Calculated properties

r2SCAN+rVV10 predicts that Lu2V2O7 in C2/m, No. 12 has a shear modulus G of 46 GPa and a modulus of elasticity of 124 GPa. r2SCAN predicts that Ta24W7Mo in Fm-3m has a shear modulus G of 69 GPa and a modulus of elasticity of 187 GPa. r2SCAN+rVV10 gives Sr2GeSe4 in Ama2 a shear modulus G of 18 GPa and a modulus of elasticity of 45 GPa. PBEsol predicts that Y6Pd2Zn in Immm, No. 71 has a shear modulus G of 23 GPa and a modulus of elasticity of 62 GPa. r2SCAN predicts that ScMg2Al in Pmmm, No. 47 has a shear modulus G of 34 GPa and a modulus of elasticity of 85 GPa. r2SCAN gives SrCu4Al2 in I4/mcm, No. 140 a shear modulus G of 41 GPa and a modulus of elasticity of 107 GPa. r2SCAN predicts that Sr3GaGe3 in C2/m, No. 12 has a shear modulus G of 28 GPa and a modulus of elasticity of 69 GPa. r2SCAN gives LiAcN in P4/nmm a shear modulus G of 27 GPa and a modulus of elasticity of 68 GPa. r2SCAN gives Ta5Nb4 in Fmmm, No. 69 a shear modulus G of 52 GPa and a modulus of elasticity of 143 GPa. r2SCAN predicts that GdZrCu4Si4 in P4/mmm, No. 123 has a shear modulus G of 80 GPa and a modulus of elasticity of 202 GPa. r2SCAN gives LaThCo4 in Pmmm a shear modulus G of 29 GPa and a modulus of elasticity of 79 GPa. r2SCAN gives Cu7Zn4Ge in P-1, No. 2 a shear modulus G of 38 GPa and a modulus of elasticity of 105 GPa. r2SCAN gives Ba3ZnTa2O9 in P-3m1 a shear modulus G of 74 GPa and a modulus of elasticity of 190 GPa. r2SCAN gives Hf5MnZn4 in P4/mmm, No. 123 a shear modulus G of 64 GPa and a modulus of elasticity of 165 GPa. r2SCAN gives AgTiF6 in P-1, No. 2 a shear modulus G of 14 GPa and a modulus of elasticity of 35 GPa. r2SCAN gives W31Cd in Fm-3m, No. 225 a shear modulus G of 152 GPa and a modulus of elasticity of 392 GPa.